First-principles data

GaIn2Sb3 (P3m1)
functional: PET-OMAD-S (machine-learned potential)
GH: 21.95 GPa
modulus of elasticity (Hill average): 56.33 GPa
second-order elastic constant C11: 75.53 GPa
second-order elastic constant C12: 27.82 GPa
second-order elastic constant C13: 24.88 GPa
second-order elastic constant C33: 83.83 GPa

CoRu2Mn (P3m1)
functional: PET-OMat-S (machine-learned potential)
GH: 145.8 GPa
modulus of elasticity (Hill average): 367.2 GPa
second-order elastic constant C11: 465.3 GPa
second-order elastic constant C12: 160.4 GPa
second-order elastic constant C13: 141.2 GPa
second-order elastic constant C33: 473.1 GPa

CoRu2Nb (P4/mmm)
functional: MACE-MPA-0 (machine-learned potential)
GH: 93.39 GPa
modulus of elasticity (Hill average): 249.5 GPa
second-order elastic constant C11: 326.1 GPa
second-order elastic constant C12: 198.1 GPa
second-order elastic constant C13: 218.9 GPa
second-order elastic constant C33: 359.4 GPa

Ta2YTiO8 (C2)
functional: SevenNet-l3i5 (machine-learned potential)
GH: 46.78 GPa
modulus of elasticity (Hill average): 124.1 GPa
polycrystalline Poisson's ratio ν (Hill average): 0.326
aggregate compressional wave velocity VP: 4.992 km/s
aggregate shear-wave velocity VS: 2.536 km/s
Debye temperature ΘD from the average sound velocity: 370.4 K

Zr2HfO6 (Immm)
functional: PBE
GH: 105.9 GPa
modulus of elasticity (Hill average): 276.9 GPa
polycrystalline Poisson's ratio ν (Hill average): 0.307
aggregate compressional wave velocity VP: 7.086 km/s
aggregate shear-wave velocity VS: 3.737 km/s

Zn5STe4 (R3m)
functional: SevenNet-l3i5 (machine-learned potential)
GH: 19.62 GPa
modulus of elasticity (Hill average): 51.75 GPa
second-order elastic constant C11: 78.97 GPa
second-order elastic constant C12: 35.70 GPa
second-order elastic constant C13: 28.25 GPa
second-order elastic constant C33: 86.60 GPa

TiSF2 (P4/mmm)
functional: AM05
GH: 51.31 GPa
modulus of elasticity (Hill average): 131.0 GPa
second-order elastic constant C11: 236.3 GPa
second-order elastic constant C12: 13.99 GPa
second-order elastic constant C13: 24.57 GPa

AlGa2LuS6 (R3)
functional: SevenNet-l3i5+D3(BJ) (machine-learned potential)
GH: 27.48 GPa
modulus of elasticity (Hill average): 74.61 GPa
second-order elastic constant C11: 139.3 GPa
second-order elastic constant C12: 79.56 GPa
second-order elastic constant C13: 55.69 GPa
second-order elastic constant C33: 128.3 GPa

RuSe2 (Pnnm)
functional: PBE
GH: 81.31 GPa
modulus of elasticity (Hill average): 201.2 GPa
polycrystalline Poisson's ratio ν (Hill average): 0.237
aggregate compressional wave velocity VP: 5.591 km/s
aggregate shear-wave velocity VS: 3.282 km/s

YAlO3 (R32)
functional: MACE-MPA-0 (machine-learned potential)
GH: 75.19 GPa
modulus of elasticity (Hill average): 197.1 GPa
second-order elastic constant C11: 305.6 GPa
second-order elastic constant C12: 140.6 GPa
second-order elastic constant C13: 114.1 GPa
second-order elastic constant C33: 234.0 GPa

TiFe2PbO6 (R3)
functional: CHGNet 0.3.0 (machine-learned potential)
GH: 38.29 GPa
modulus of elasticity (Hill average): 104.9 GPa
second-order elastic constant C11: 219.3 GPa
second-order elastic constant C12: 130.5 GPa
second-order elastic constant C13: 90.31 GPa
second-order elastic constant C33: 173.6 GPa

zinc metasilicate (C2/m)
functional: LDA
GH: 59.47 GPa
modulus of elasticity (Hill average): 161.8 GPa
polycrystalline Poisson's ratio ν (Hill average): 0.360
aggregate compressional wave velocity VP: 7.286 km/s
aggregate shear-wave velocity VS: 3.408 km/s

Ge2HfN4 (Cc)
functional: PBEsol
GH: 91.96 GPa
modulus of elasticity (Hill average): 230.6 GPa
polycrystalline Poisson's ratio ν (Hill average): 0.254
aggregate compressional wave velocity VP: 6.012 km/s
aggregate shear-wave velocity VS: 3.455 km/s

TlAlSb2 (P-4m2)
functional: PBEsol
remark: doubtful
GH: 17.39 GPa
modulus of elasticity (Hill average): 46.10 GPa
second-order elastic constant C11: 60.96 GPa
second-order elastic constant C12: 38.02 GPa
second-order elastic constant C13: 34.22 GPa
second-order elastic constant C33: 61.39 GPa

YAuSe2 (P3m1)
functional: SevenNet-0 (machine-learned potential)
remark: doubtful: it relaxed to a cell whose proportions differ from the given one's by over 8%
GH: 7.64 GPa
modulus of elasticity (Hill average): 20.67 GPa
second-order elastic constant C11: 58.13 GPa
second-order elastic constant C12: 34.62 GPa
second-order elastic constant C13: 8.18 GPa
second-order elastic constant C33: 24.71 GPa

ZrHfGe2O8 (I-4m2)
functional: SevenNet-l3i5 (machine-learned potential)
GH: 83.45 GPa
modulus of elasticity (Hill average): 219.3 GPa
second-order elastic constant C11: 344.6 GPa
second-order elastic constant C12: 74.64 GPa
second-order elastic constant C13: 134.5 GPa
second-order elastic constant C33: 421.1 GPa